crystal & case & functional & remark & common logarithm of the net per-site reaction rate in s⁻¹ at 150 °C, competition from other reactions ignored & common logarithm of the net per-site reaction rate in s⁻¹ at 250 °C, competition from other reactions ignored & common logarithm of the net per-site reaction rate in s⁻¹ at 350 °C, competition from other reactions ignored \\
\hline
amorphous HfO2 with 6.7 OH per nm² & reaction Hf(NMe2)4 → HfC8H24N4(H)* (in which the surface's O-H bond parts, with what it took from the surface in brackets; Hf(NMe2)4 = tetrakis(dimethylamido)hafnium) at a full inhibitor layer of (3-aminopropyl)triethoxysilane (bound by APTES + H* → SiC7H18NO2* + C2H6O; 1.7 per nm²), less one molecule per cell,, 1.19 nm² cell, gas at 10 Pa & transition-state theory on HSE06-D3(BJ)//r²SCAN+rVV10 & not checked against measurements; from a constrained structure, not a true saddle; one patch of a glass that a learned potential made; the product can fall back, so it assumes a further step that takes 1 s; the reference layer relaxed to a lower form; with estimated vibrations & 4.0 & -0.1 & -3.4 \\